Ba2OS (space group Pmn21) by r²SCAN + SOC => spin-orbit-induced spin splitting in the valence band 0.00 meV, valence-band spin-splitting constant 0.09 eV Å, energy separation of the spin-split conduction bands 0.00 meV
Rb2AgSc3F12 (space group R-3m) by r²SCAN => EFG Vzz (Sc) -4.55 ×10²¹ V/m², asymmetry parameter η of the Sc EFG tensor 0.37, Sc quadrupolar coupling magnitude 24.2 MHz, highest NQR transition frequency for Sc 5.12 MHz